Computed values

Compound; Space group; System; Functional; Remark; Result
SnGeO4; C2, monoclinic; -; DFT (PBE); -; "mass density 3.439 g cm⁻³; average nearest-neighbor distance 1.831 Å; a-axis length 13.42 Å; cell length b 5.230 Å; cell parameter along the c axis 9.285 Å; ∠(a, c) of the conventional cell 130.9 degrees"
GeSi4; Cm, monoclinic; V_{Ge}^{0} center (site 1 of 2), 30-atom host supercell; DFT (PBEsol); -; calculated HOMO-LUMO gap 0.000 eV
TaMo3S4Se4; P3m1, trigonal; As_{Se} center (site 2 of 4), dopant: As, 25%; rev-vdW-DF2; doubtful: the average over energy may be far from the value at the Fermi level itself, and can even change the other way; electronic density of states near the Fermi level (within about 0.4 eV) 0.407 states/eV per atom
LiCaMg2 intermetallic; P4/mmm, tetragonal; (110) facet, film thickness 10.2 Å; PET-MAD-S 1.6 (machine-learned potential); -; surface energy γ 0.6 J/m^2
La3Y3Nb2O14; C2; -; WC; -; hole eff. mass (directional harmonic avg.) 1.706 m_e
niobium vanadium oxide NbVO5; Cm, monoclinic; (010) facet, film thickness 3.7 Å; r2SCAN meta-GGA; -; surface energy γ 0.6 J/m^2
In2GaAlS6; R3; -; DFT (PBE); -; E_f -0.7 eV atom⁻¹
potassium sodium fluoride KNaF2; R-3m, rhombohedral; (11-20) facet, film thickness 8.7 Å; DFT (PBEsol); -; surface energy γ 0.4 J/m^2
TiAl; P4/nmm; (100) surface, 9.8 Å film; DFT (PBEsol); -; WF 3.5 eV
GaS; P63mc; sheet, 3 layers; r²SCAN+D3(BJ); -; conduction band minimum below the vacuum level 3.9 eV
CuPt-ordered GaAlAs2; R3m; neutral As interstitial, 28-atom cell; SCAN; -; "calculated maximum gap around the Fermi energy 0.308 eV; calculated HOMO-LUMO gap 0.225 eV"
Al5PAs4; P1, triclinic; As_{i}^{0} center, 30-atom host supercell; DFT (PBE); -; "calculated maximum gap around the Fermi energy 0.407 eV; calculated HOMO-LUMO gap 0.017 eV"